First-principles data

| Compound | Space group | System | Theory | Frequency at 50% cumulative lattice thermal conductivity for 100 nm grains [cm-1] | Frequency at 90% cumulative lattice thermal conductivity for 100 nm grains [cm-1] |
|---|---|---|---|---|---|
| CoCu2SiO5 | C2/m | at 300 K | r2SCAN+U | 66 | 252 |